{"compound": "monoclinic ordered Cs0.5Rb0.5AlS2", "space_group": "No. 5", "system": "-3% [010] uniaxial strain, lateral dimensions fixed", "method": "GGA-PBEsol", "lowest zone-center optical phonon frequency (negative if imaginary) [cm-1]": 35.79, "mean electronic dielectric constant ε∞": 3.677, "n∞ (orientational average)": 1.918}